Calculated properties

At the hybrid DFT (HSE06) level, Li₃Pb [Fm3̄m, No. 225] (at 3 GPa) shows a density of states within about 0.2 eV of the Fermi level of 0.260 states/eV per atom and a mean Fermi velocity of 10.11 10⁵ m/s.
According to hybrid DFT (HSE06), ordered Mo₂Si₀.₂₅Ge₀.₇₅ [P422, No. 89] has a calculated band gap of 0.00 eV.
At the MACE-MPA-0 (machine-learned potential) level, CsAuMnTe₂ [Cmme, No. 67] (remark: not the ground state; without LO-TO splitting) shows a top optical phonon of 197 cm-1.
At the DFT-PBEsol level, ordered Mg₀.₅Hg₀.₅O [R3̄m, No. 166] (at 4 GPa) (remark: without LO-TO splitting) shows a top optical phonon of 688 cm-1.
According to MACE-MPA-0 (machine-learned potential), La₂H₂Te₂SeS [Pm, No. 6] has a volume of 27.7 Å³/atom.
At the HSE06+D3 level, gamma-GaSe (+3% shear strain between [11-20] and [1-100]) shows a mean distance to the nearest neighbour of 2.448 Å, a shortest distance from Se to its first shell of neighbours of 2.447 Å and a longest distance from Se to its first shell of neighbours of 2.469 Å.
At the SevenNet-0 (machine-learned potential) level, Sc2HfS4 [Cmmm] shows a lowest optical phonon at the zone centre (negative if imaginary) of 67.62 cm⁻¹.
According to DFT-PBEsol, In₃P₂As [P6₃mc, No. 186] has a bulk modulus of 63 GPa.
According to DFT (r2SCAN), α-SnS [Pnma] (-2.25% biaxial strain in the (001) plane) has an energy relative to the unstrained cell of 3.304 meV/atom and a mean in-plane stress, positive in tension of -0.946 GPa.
According to r²SCAN+D3(BJ), La₂TiNbGe₂ [P4̄m2, No. 115] has an energy of formation of -0.66 eV/atom.
According to hybrid DFT (HSE06), ZrIrAuAl [F4̄3m, No. 216] has a volume of 16.9 Å³/atom.
At the MACE-MPA-0 (machine-learned potential) level, LaAuZnGa₂ [I4̄m2, No. 119] (on the lattice of LaCuZnGa2) shows a lowest optical phonon at the zone centre (negative if imaginary) of 16.67 cm⁻¹.
At the hybrid DFT (HSE06) level, CrRh₄ [I4/mmm, No. 139] shows a density of states within about 0.2 eV of the Fermi level of 0.703 states/eV per atom.
At the hybrid DFT (HSE06) level, VNb₂TaC₄ [Pmm2, No. 25] shows a volume of 10.5 Å³/atom.
According to GAM, Pb₂BiInS₅ [Cmc2₁, No. 36] (remark: doubtful: it relaxed to a cell whose proportions differ from the given one's by over 8%) has a calculated smallest direct gap of 1.827 eV.
At the DFT (LDA) level, ordered Hf₀.₅Zr₀.₅S₁.₅Te₀.₅ [P3m1, No. 156] (+1.5% biaxial strain in the (0001) plane) shows a density of states within about 0.2 eV of the Fermi level of 0.237 states/eV per atom.